Within PBEsol, Sc2O3 (R3m) is found to have a low-frequency dielectric constant of 25.6. Experiment gives Sc2O3 (phase not stated) a static permittivity of 14 (single crystal, 298 K, 50 Hz to 50 kHz).
Within PBEsol, ordered Ga0.5Al0.5P0.5As0.5 (R3m) (remark: doubtful) is found to have a low-frequency dielectric constant of 12.6.
ordered Ga0.25Al0.75N (P-4m2) was studied in PBEsol, where its low-frequency dielectric constant equals 8.9.
Within r2SCAN, ordered LiCl0.5Br0.5 (P3m1) (+2% isotropic strain within the (0001) plane) is found to have a low-frequency dielectric constant of 4.8.
Within PBEsol, orthorhombic tridymite (SiO2) (C2221) is found to have a low-frequency dielectric constant of 4.0. In experiments on SiO2 (phase not stated), the static permittivity is 3.9.
Within PBEsol, TiSiC2 (P3m1) (-0.5% uniaxial strain along [0001]) (remark: doubtful) is found to have a low-frequency dielectric constant of 23.2.
ordered Cd0.5Hg0.5BeS2 (P3m1) was studied in PBE (remark: doubtful), where its low-frequency dielectric constant equals 11.4.
tetragonal perovskite PbTiO3 (+0.5% isotropic strain within the (001) plane) was studied in PBE, where its low-frequency dielectric constant equals 34.6. In experiments on unstrained PbTiO3 (tetragonal perovskite, P4mm), the static permittivity is 200 (298 K).